* a-InGaZnO4 (cooling rate 3 K/ps), Zn atom (bonded to 5 O; 3.60 Å from the defect) at interstitial H (charge -1; as H on metal; nearest metals Zn at 1.8 Å, In at 2.0 Å, In at 2.4 Å, Ga at 2.7 Å and Ga at 2.7 Å): LAK on r2SCAN geometries (remark: such values missed their lab check; a learned potential made the glass; usually not the lowest form at this charge) zinc-67 quadrupolar coupling C_Q -17.2 MHz
* amorphous In-Ga-Zn oxide (In:Ga:Zn = 1:2:1), Zn atom (bonded to 4 O at 1.88 to 2.09 Å), defect-free, quenched sample 2: DFT-r2SCAN (remark: such values missed their lab check; a learned potential made the glass) zinc-67 quadrupolar coupling C_Q 23.7 MHz, asymmetry parameter η of the electric field gradient tensor 0.74
* amorphous In-Ga-Zn oxide (In:Ga:Zn = 1:1:4), Zn atom (bonded to 4 O; 2.89 Å from the defect) at interstitial H (charge -1; as H on metal; nearest metals Ga at 1.6 Å, Zn at 2.6 Å, Zn at 2.9 Å, Zn at 3.0 Å and Zn at 3.0 Å): LAK on r2SCAN geometries (remark: such values missed their lab check; a learned potential made the glass; usually not the lowest form at this charge) zinc-67 quadrupolar coupling C_Q 15.0 MHz
* amorphous In-Zn mixed oxide with a molar In-to-Zn ratio of 1:3, Zn atom (bonded to 4 O; to 5 O without the defect; 3.37 Å from the defect) at interstitial H (charge +1; as a hydroxyl; nearest metals Zn at 2.2 Å, Zn at 2.3 Å, In at 2.7 Å, In at 2.8 Å and Zn at 2.9 Å): DFT-r2SCAN (remark: such values missed their lab check; a learned potential made the glass) zinc-67 quadrupolar coupling C_Q -28.0 MHz, asymmetry parameter η of the electric field gradient tensor 0.69
* non-crystalline In–Ga–Zn oxide with [In]:[Ga]:[Zn] = 1:3:6, Zn atom (neighbours O at 1.98, 2.00 and 2.05 Å; H at 1.62 Å; nearest metal Zn at 3.00 Å; 1.62 Å from the defect) at an O vacancy holding one H (charge -1; as H on metal; the missing O was bonded to 1 Ga and 2 Zn; nearest metals Ga at 1.5 Å, Zn at 1.7 Å, Zn at 1.8 Å, Zn at 2.7 Å and Ga at 3.3 Å): LAK on r2SCAN geometries (remark: such values missed their lab check; a learned potential made the glass; metals trap two of the electrons, and in HSE06 such forms are almost never as stable as charge +1) zinc-67 quadrupolar coupling C_Q 18.3 MHz, asymmetry parameter η of the electric field gradient tensor 0.45
* non-crystalline In–Ga–Zn oxide with [In]:[Ga]:[Zn] = 2:1:3, Zn atom (bonded to 4 O; 4.00 Å from the defect) at interstitial H (charge -1; as H on metal; nearest metals In at 1.7 Å, Ga at 2.6 Å, Zn at 2.7 Å, Ga at 2.8 Å and Zn at 3.1 Å): DFT-r2SCAN (remark: such values missed their lab check; a learned potential made the glass; usually not the lowest form at this charge; includes a lasting rearrangement of the glass) zinc-67 quadrupolar coupling C_Q 6.5 MHz, asymmetry parameter η of the electric field gradient tensor 0.88
* non-crystalline In–Ga–Zn oxide with [In]:[Ga]:[Zn] = 1:1:2, Zn atom (bonded to 4 O; 3.85 Å from the defect) at an O vacancy holding two H (charge +2; as one H on metal and a hydroxyl; the missing O was bonded to 1 In and 3 Zn; nearest metals Zn at 2.0 Å, Zn at 2.0 Å, In at 2.1 Å, Zn at 2.4 Å and Zn at 3.6 Å): HSE06 on r2SCAN geometries (remark: such values missed their lab check; a learned potential made the glass) zinc-67 quadrupolar coupling C_Q 25.8 MHz
* non-crystalline In–Ga–Zn oxide with [In]:[Ga]:[Zn] = 3:1:2, Zn atom (bonded to 4 O; 3.53 Å from the defect) at an O vacancy (charge 0; the missing O was bonded to 1 In, 1 Ga and 2 Zn; nearest metals Ga at 1.7 Å, In at 1.9 Å, Zn at 2.4 Å, Zn at 2.9 Å and Zn at 2.9 Å): LAK on r2SCAN geometries (remark: such values missed their lab check; a learned potential made the glass; includes a lasting rearrangement of the glass) zinc-67 quadrupolar coupling C_Q 12.7 MHz
* non-crystalline In–Ga–Zn oxide with [In]:[Ga]:[Zn] = 5:1:6, Zn atom (bonded to 4 O; 3.39 Å from the defect) at an O vacancy holding one H (charge -1; as H on metal; the missing O was bonded to 4 In; nearest metals In at 1.7 Å, In at 2.2 Å, In at 2.3 Å, In at 2.6 Å and In at 3.7 Å): LAK on r2SCAN geometries (remark: such values missed their lab check; a learned potential made the glass; it may ionize in a larger cell; metals trap two of the electrons, and in HSE06 such forms are almost never as stable as charge +1) zinc-67 quadrupolar coupling C_Q 13.8 MHz